Calculated properties

crystal, space group, functional, V/N [Å³/atom]
GdLi2N3Si, C2/m, DFT-r2SCAN, 11.5
GaIrLaPt5Th, Cm, DFT-r2SCAN, 18.9